Q: What does HSE06 + transition-state theory with a kT/h prefactor give for near-interfacial V_O in an amorphous HfO2/In2O3 bilayer, both layers amorphous (6.5 Å into the amorphous In2O3 from interface 1, total charge 0, reaction: the O vacancy + H2 → 2 H on its cations) (remark: one path at one site in one model; an end point may not be fully relaxed; more than one step, with one saddle converged; the path dips below its end; not checked against measurements)?
A: The log10(k_rev/s⁻¹) with zero-point energy correction at 125 °C is 4.1 and the log10(k_rev/s⁻¹) with zero-point energy correction at 400 °C is 8.0.

Task: estimate the r²SCAN + transition-state theory with a kT/h prefactor result for a regular O atom near the interface of HfO2/SiO2 on Si(001) (1.3 Å into the amorphous SiO2 from interface 1, the upper (001) face of Si against SiO2, total charge +1, reaction: H in a bond of the channel → H on the interface's O) (remark: one path at one site in one model; not checked against measurements).
Answer: log10(k_rev/s⁻¹) with zero-point energy correction at 125 °C -1.7 and log10(k_rev/s⁻¹) with zero-point energy correction at 400 °C 4.5

Task: estimate the HISS + transition-state theory with a kT/h prefactor result for V_O near the a-SiO2/a-InGaZnO4 interface, model 2 (1.8 Å into the amorphous SiO2 from interface 1, total charge 0, reaction: Si-Si + a free H atom → Si• + H-Si, or a bridge of H) (remark: one path at one site in one model; may include a change elsewhere in the stack; not checked against measurements).
Answer: log10(k_rev/s⁻¹) with zero-point energy correction at 125 °C -18.9 and log10(k_rev/s⁻¹) with zero-point energy correction at 400 °C -5.7

Task: estimate the HSE06 + transition-state theory with a kT/h prefactor result for a Si dangling bond (backed by two Si and one Ge, a centre of the Pb family) near the interface of SiO2 on Si0.75Ge0.25(001) strained to Si (0.9 Å into the Si0.75Ge0.25 from interface 1, total charge 0, reaction: Si-H + H2O → Si-OH + H2) (remark: one path at one site in one model; an end point may not be fully relaxed; not checked against measurements).
Answer: log10(k_rev/s⁻¹) with zero-point energy correction at 125 °C -9.4 and log10(k_rev/s⁻¹) with zero-point energy correction at 400 °C -0.1